Nb-doped Σ3 (112)[1-10] symmetric tilt grain boundary of fcc Ir, solute swapped for an Ir atom 0.5 Å from the plane of the boundary, one per 0.72 nm² of boundary area / r2SCAN meta-GGA (remark: this method missed its lab check) / segregation energy ΔE_seg from a bulk Ir substitutional site (negative if bound) 0.27 eV